Computed values

When Sc2HfZr4Ti in P4/mmm is calculated with r2SCAN, the net moment is 0.0 μB/atom.

We ran r2SCAN on orthorhombic Gd3ScO6 (gadolinium scandium oxide) in Cmc21, #36 and found that its net moment is 0.0 μB/atom.

When tetragonal Ca3PuTe4 (calcium plutonium telluride) in P4/mmm, #123 is calculated with r2SCAN+rVV10, the net moment is 0.0 μB/atom.

When CrH2 in I4/mmm is calculated with r2SCAN, the net moment is 0.0 μB/atom.

When orthorhombic LaCeSi3 (lanthanum cerium silicide) in Cmcm, #63 is calculated with r2SCAN, the net moment is 0.0 μB/atom.

When monoclinic Y2CuGe2 (yttrium copper germanide) in C2/m, #12 is calculated with r2SCAN, the net moment is 0.1 μB/atom.

When hexagonal YCo3Ni2 intermetallic in P6/mmm, #191 is calculated with r2SCAN, the net moment is 1.0 μB/atom.

We ran r2SCAN on cubic Ra2NpPuO6 (radium neptunium plutonium oxide) in Fm-3m, #225 and found that its net moment is 0.0 μB/atom.

We ran r2SCAN on orthorhombic FePt6Zn5 intermetallic in Immm, #71 and found that its net moment is 0.0 μB/atom.

When tetragonal La4AgAl intermetallic in P4/mmm, #123 is calculated with r2SCAN, the net moment is 0.4 μB/atom.

We ran r2SCAN on monoclinic Cs3BaAs2O8 in C2/m, #12 and found that its net moment is 0.1 μB/atom.

When monoclinic FeNi4Pt3 intermetallic in C2/m, #12 is calculated with r2SCAN, the net moment is 0.9 μB/atom.

We ran r2SCAN on monoclinic CrPd6Au5 intermetallic in P2/m, #10 and found that its net moment is 0.0 μB/atom.

When CoHF3 in P21/c is calculated with r2SCAN+U+rVV10, the net moment is 0.0 μB/atom.

We ran r2SCAN on monoclinic Sr3Pd2O6 (strontium palladium oxide) in C2/c, #15 and found that its net moment is 0.0 μB/atom.

When OsCl4 in Cmmm is calculated with r2SCAN+rVV10, the net moment is 0.0 μB/atom.